* Ge4NiSr2Zn3 (P-4m2, tetragonal): DFT-r2SCAN resistivity times mean free path along worst axis 37.3 ×10⁻¹⁶ Ω m²
* In5Ni2Sr (Immm, orthorhombic): DFT-r2SCAN quadrupole coupling size (Ni) 2.29 MHz, highest NQR line (Ni) 1.25 MHz
* Au4Pt2Sr (I4/mmm, tetragonal): DFT-r2SCAN mean Bader charge (Sr) 1.47 e, mean Bader charge (Pt) -0.23 e, mean Bader charge (Au) -0.25 e
* cubic K3Bi (Fm-3m): r2SCAN + SOC valence split off energy 1.45 eV, valence spin splitting 0.00 meV, valence spin splitting coefficient α 0.00 eV Å, conduction spin splitting 0.00 meV, conduction spin splitting coefficient α 0.00 eV Å
* In2NiRh (P4/mmm, tetragonal): DFT-r2SCAN electrons per atom (filled shells, In 5p) 2.2, band centre from the Fermi level (filled shells, In 5p) -4.17 eV
* Ba3Na2PaS6 (C2/m, monoclinic): r2SCAN+rVV10 calculated least direct gap 0.54 eV, calculated band gap with spin-orbit coupling 0.38 eV
* CaNi3(CO3)4 (R32): DFT-HSE06 sizes of the largest moments within atomic spheres (Ni) 1.74 μB
* NbTa6W2 (C2/m, monoclinic): DFT-r2SCAN reflectance (450 nm) 49 %, reflectance (550 nm) 49 %, reflectance (633 nm) 51 %, reflectance (650 nm) 51 %